With a fit to the RPA's screening (on r2SCAN's bands), we obtain for Sr3PbI4F4 (space group P4mm) an inverse screening radius of 1.25 Å⁻¹.

Calculations on BeGeF4 (space group P21/m) with a fit to the RPA's screening (on r2SCAN's bands) yield an inverse screening radius of 1.32 Å⁻¹.

With a fit to the RPA's screening (on r2SCAN's bands), we obtain for demicheleite-(I) (BiSI) an inverse screening radius of 1.19 Å⁻¹.

Calculations on Na5AuAs2 (space group R-3m) with a fit to the RPA's screening (on r2SCAN's bands) yield an inverse screening radius of 1.06 Å⁻¹.

Calculations on Sr3(CN2)NCl (space group P3m1) with a fit to the RPA's screening (on r2SCAN's bands) yield an inverse screening radius of 1.26 Å⁻¹.

With a fit to the RPA's screening (on r2SCAN's bands), we obtain for Sr(N3)2 (space group I422) an inverse screening radius of 1.35 Å⁻¹.

Calculations on ordered Mg0.5Zn0.5Se (space group I-42d) with a fit to the RPA's screening (on r2SCAN's bands) yield an inverse screening radius of 1.17 Å⁻¹.